Calculated properties

r2SCAN run on BaCa2Pd (space group Cmcm) finished: permittivity at 633 nm (ε1) = -6.4, permittivity at 633 nm (ε2) = 8.8